Simulation summary

[GGA-PBEsol] rhombohedral VHfN₂ [R3m, rhombohedral]: ΔHf = -1.2 eV per atom
[PBE+D3(BJ)] SrSn2Sb2 [P-3m1] (remark: doubtful: it includes the strain energy of another functional's geometry): ΔHf = -0.3 eV per atom
[GGA-PBEsol] hexagonal MoHfN₂ [P6̄m2, hexagonal] (remark: without LO-TO splitting): top zone-centre optical mode = 539 cm^-1
[GW (G0W0@PBE)] rhombohedral BTO, -1.5% uniaxial strain along [0001]: theoretical lowest direct bandgap = 3.888 eV; vs experiment: unstrained BaTiO3 (tetragonal, P4mm): smallest direct gap 3.05 eV (single crystal, 298 K, from k^2 extrapolation, optical absorption edge)